First-principles data

bare W(110) slab, surface W atom (bonded to 10 W, and to O of the adsorbate; 0.1 Å above the adsorbate-free surface's top heavy atom; one of 2 alike) beside intact adsorbed butanal, surface concentration Γ = 0.88 nm⁻²
functional: r2SCAN on r2SCAN+rVV10 geometries
ground-state Bader charge of W: 0.20 e
Bader charge on core-ionised W, counting the hole's positive charge: -0.35 e
range of initial-state W 4f7/2 core-level shifts among like atoms (max − min): 0.08 eV